[r2SCAN+D4] chalcopyrite CdSnP₂ (I4̄2d): heat of formation = -0.17 eV atom⁻¹; vs lab value: formation enthalpy = -89.8 kJ/mol
[rev-vdW-DF2] alpha-ThSi2-type LaSi₂ (I4₁/amd): heat of formation = -0.68 eV atom⁻¹; vs lab value: formation enthalpy = -183 kJ/mol (298 K)